| crystal | symmetry | method | median phonon energy weighted by contribution to the resistivity at 77 K [meV] |
|---|---|---|---|
| La4Pd12Cu | Im-3m | r2SCAN | 7.9 |
| NiAs-type IrSn | P63/mmc | r2SCAN | 8.1 |
| ScAg4 | I4/m | r2SCAN | 12 |
| Sc5Ge3 | P63/mcm | r2SCAN | 16 |
| GaNY3 | Pm-3m, no. 221 | r2SCAN | 16 |
| BN2Ti4 | Cmcm, no. 63 | r2SCAN | 21 |
| TiP-type AsHf | P63/mmc, no. 194 | r2SCAN | 12 |
| Ir2HfAl | I4/mmm | PBEsol with spin–orbit coupling | 8.1 |
| BiNiSe | P213, no. 198 | PBEsol with spin–orbit coupling | 11 |
| Al6PdRu5 | Immm, no. 71 | r2SCAN | 19 |
| NdZn3 | Pnma, no. 62 | r2SCAN | 9.3 |
| HoCu4Ag | F-43m | r2SCAN | 14 |
| PtSbSe | P213, no. 198 | r2SCAN | 11 |
| NiTiY | P4/nmm, no. 129 | r2SCAN | 12 |
| OTi6 | P-31c, no. 163 | r2SCAN | 16 |
| Sc2Rh5ZnB2 | P4/mbm | r2SCAN | 14 |